Computed values

a-InGaZnO4 at a low density of 5.24 g/cm³, Zn atom (bonded to 3 O; 3.88 Å from the defect) at an O vacancy holding one H (charge -1; as H on metal; the missing O was bonded to 1 Ga and 2 Zn; nearest metals Zn at 1.6 Å, Ga at 1.7 Å, Zn at 2.1 Å, Zn at 2.8 Å and Zn at 3.7 Å) / HSE06 on r2SCAN geometries (remark: such values missed their lab check; a learned potential made the glass; it may ionize in a larger cell; metals trap two of the electrons, and in HSE06 such forms are almost never as stable as charge +1) / QCC C_Q for Zn-67 52.6 MHz